First-principles data

We ran GGA-PBE on trigonal Al2Ga3N6Sc (10-10) (P31m, trigonal) (thickness t = 14.5 Å) (remark: doubtful: it includes the strain energy of another functional's geometry) and found that its E_surf is 2.04 J/m2.
When the (11-20) surface of ZrSiC2 (R3m) (8.2 Å film) is calculated with GGA-PBE, the E_vac − E_CBM is 2.60 eV.
When SnSi3C4 (R3m) is calculated with HSE06@PBE, the calculated widest DOS gap near the Fermi level E_F is 1.405 eV and the calculated HOMO-LUMO energy gap ΔE_HL is 1.405 eV.
We ran MACE-MPA-0+D3(BJ) (machine-learned potential) on monoclinic Cd3SSe2TeZn (Cm, monoclinic) and found that its compression modulus is 50 GPa.
When cubic IrMo6Pt (Pm-3, cubic) is calculated with GGA-PBEsol, the electronic density of states near the Fermi level (within about 0.4 eV) is 1.058 states/eV per atom.
We ran GGA-PBE on trigonal AsIn2N (P3m1, trigonal) and found that its a is 3.947 Å and its c is 13.13 Å.
When a nanosheet of monoclinic S4SnZr (P2/m, monoclinic) (3L) is calculated with HSE, the calculated lowest direct bandgap is 1.779 eV.
When hexagonal As2MoNb (P-6m2, hexagonal) is calculated with DFT-LDA (remark: doubtful: it includes the strain energy of another functional's geometry), the E_form is -0.10 eV atom⁻¹.
We ran r2SCAN+D3(BJ) on a nanosheet of rhombohedral PtTe (R-3m, rhombohedral) (3L) and found that its mean nearest-neighbor separation is 2.596 Å, its thickness t measured between outermost atomic centres is 17.46 Å and its average interlayer spacing is 6.743 Å.
When orthorhombic O3PbSr (Imma, orthorhombic) is calculated with r²SCAN, the compression modulus is 122 GPa.
We ran GGA-PBE on monoclinic C3LiN3Na2O3 (Cm, monoclinic) and found that its calculated widest DOS gap near the Fermi level E_F is 4.527 eV and its calculated HOMO-LUMO energy gap ΔE_HL is 4.527 eV.
We ran r2SCAN+rVV10 on cubic NV (F-43m, cubic) and found that its electronic density of states near the Fermi level (within about 0.2 eV) is 0.915 states/eV per atom and its average band velocity magnitude at E_F is 2.566 10⁵ m/s.
We ran PET-OMat-S (machine-learned potential) on orthorhombic Ag3Au2CuIn2 (Pmm2, orthorhombic) and found that its Voigt–Reuss–Hill shear modulus is 11.30 GPa, its Hill-averaged Young's modulus is 32.12 GPa, its highest Γ-point phonon frequency of the simulation cell is 170.2 1/cm, its formation energy referenced to the Pmm2 phases of Ag3Cu3In2 and Ag3Au3In2 is -7.357 meV per atom, its Poisson's ratio (Voigt–Reuss–Hill average) is 0.422 and its polycrystalline longitudinal sound velocity is 2.743 km s⁻¹.
We ran PBE0 on titanium at the scandium position (site 1 of 2) in trigonal AlN2Sc (P-3m1, trigonal) (site fraction 1/12) and found that its calculated widest DOS gap near the Fermi level E_F is 1.114 eV and its calculated HOMO-LUMO energy gap ΔE_HL is 0.000 eV.
When the neutral carbon interstitial in hexagonal Cu6IrRh (P-6m2, hexagonal) (24-atom simulation cell) is calculated with r²SCAN, the largest displacement magnitude among host-lattice atoms is 0.139 Å.
We ran GGA-PBEsol on orthorhombic NiPdSi2 (0 1 0) (Pmn21, orthorhombic) (thickness t = 21.5 Å) and found that its electronic density of states near the Fermi level (within about 0.2 eV) is 0.347 states/eV per atom.
When PtPdGe2 (Pmn21) is calculated with GGA-PBE, the electronic density of states near the Fermi level (within about 0.4 eV) is 0.276 states/eV per atom.
When a nanosheet of gamma-GaSe (2L) is calculated with r2SCAN+D4, the E_vac − E_CBM is 3.64 eV. Experimentally, GaSe (phase not stated) has an electron affinity of 3.35 eV.
When monoclinic HfSi2Ti (P21/m, monoclinic) is calculated with optB88-vdW, the electronic density of states near the Fermi level (within about 0.4 eV) is 0.373 states/eV per atom.
We ran GGA-PBE on a film with its surfaces parallel to the (101) planes of As2BaZn2 (around 8 Å in thickness, indices relative to the ordered structure's axes) and found that its IP is 4.42 eV.
We ran GGA-PBEsol on the (100) surface of AgCuAs2S2 (Pmn21) (5.7 Å film) and found that its IP is 5.01 eV.
We ran PET-OMAD-S (machine-learned potential) on orthorhombic SSeSn (Imma, orthorhombic) and found that its volume per atom is 24.5 Å^3/atom.
We ran GGA-PBEsol on cubic BaO6SrTi2 (Fm-3m, cubic) and found that its E_form is -3.27 eV atom⁻¹.
We ran GGA-PBE on NiAs-type BiNi (10-10) (P63/mmc, hexagonal) (thickness t = 3.6 Å) and found that its work function Φ is 4.48 eV.